PBEsol gives Cd2Hg2SSe3 in P3m1 a cell volume per atom of 27.8 Å³/atom.
PBEsol gives HfNbRuZn in I4/mmm (+3.38% shear strain between [001] and [110]) a lowest zone-center optical phonon frequency (negative if imaginary) of 96.05 1/cm.